DFT results

Compound  Symmetry  Case  Functional  Formation energy [eV per atom]
silver hydride (Ag8H)  Fm-3m, No. 225  nonmagnetic calculation  r2SCAN  0.09